Simulation summary

Q: What does r2SCAN give for an O atom (bonded to 1 In and 3 Zn; 2.48 Å from the defect) at an O vacancy (charge +2; the missing O was bonded to 1 In and 3 Zn; nearest metals Zn at 2.0 Å, In at 2.2 Å, Zn at 2.4 Å, Zn at 2.7 Å and Zn at 3.3 Å) in amorphous InGaZnO4 (remark: such values missed their lab check; a learned potential made the glass; includes a lasting rearrangement of the glass)?
A: The quadrupole coupling C_Q of ¹⁷O is -2.59 MHz and the field-gradient asymmetry η is 0.53.